DFT results

Calculations on the reaction CoH(PF3)3* → CoH(PF3)2* + PF3* on Si-terminated CoSi2(111) with r2SCAN+rVV10//rev-vdW-DF2 (remark: the same calculation in rev-vdW-DF2 missed its lab check) yield an activation energy from the adsorbed reactant of 1.03 eV.

Calculations on the H$_{2}$O⁺ + CoCl$_{2}$ + 2e⁻ fragmentation channel of gas-phase CoCl$_{2}$(OH$_{2}$) under electron impact with B2GP-PLYP-D3(BJ)//ωB97X-D3(BJ) (remark: not checked against measurements) yield a thermochemical reaction threshold ΔE(0 K) of 13.18 eV.

Calculations on Re on Ga's site in β-Ga2O3 (space group C2/m) (in its lowest form at each charge) with DD-r2SCAN (remark: the supercell may bias an open shell's anisotropy; not checked against measurements) yield a lowest of the three principal elastic dipole components, charge +2, Fermi level pinned to the VBM (positive = lattice dilation) of 3.2 eV, an intermediate principal component of the defect elastic dipole in charge state +2, Fermi energy at the valence-band maximum, positive for a defect that expands the host of 5.9 eV and a maximum eigenvalue of the elastic dipole tensor P$_{ij}$ for q = +2 and E$_{F}$ = E$_{VBM}$ (positive = expansive) of 8.8 eV.

With r2SCAN, we obtain for the hydrogen-carbon pair (H$_{i}$–C$_{i}$) in diamond cubic Si (charge +1, Cs symmetry, local vibrational mode: the 2nd highest of 7, a bend or wag of H across its bond to C) a harmonic vibrational frequency shift on substituting ¹³C for the defect's ¹²C of -2.3 1/cm.

With HSE06 on r2SCAN geometries, we obtain for an extra La atom in amorphous sp²-bonded BN (charge +3, Fermi level at mid-gap, mean over cells' lowest sites) (remark: not checked against measurements; the glass is a bond-switching model; the glass settled further in some cells) a solution energy relative to a free La atom of -5.35 eV.

Calculations on the reaction GeH3SiH3(g) + H* → GeH3* + SiH4(g) (exchange with a surface group; the molecule's Ge atom gives one of its own H atoms to the leaving group, and takes the surface's) at a surface Ge atom next to Ge on H:Si(001)-2×1 (2.36 nm² supercell) with r2SCAN+rVV10 (remark: not checked against measurements) yield an energy barrier relative to the adsorbed reactants of 1.56 eV, an energy of the transition state with respect to the infinitely separated reactants of 1.21 eV, a reverse activation energy relative to the adsorbed products of 1.78 eV and an overall barrier height including desorption, max(E$_{j}$ − E$_{i}$) over all states i and later states j of 1.56 eV.

With DD-RSH-CAM, we obtain for a lithium-on-silicon substitution in tetragonal ordered Ge$_{0.25}$Si$_{0.75}$ (space group P$\bar{4}$m2) (ordered alloy, 2g site coordinated by 2 Si and 2 Ge, mean distance 2.38 Å) (remark: a further charge may be stable; this method missed its lab check) a most positive stable charge state of 0.00 e.

Calculations on N,N'-diisopropylformamidine adsorbed on bare Cu(111) (molecular adsorption, coverage 0.67 nm⁻²) with rev-vdW-DF2 yield a min. d(N–Cu), adsorbate N to surface Cu of 2.03 Å.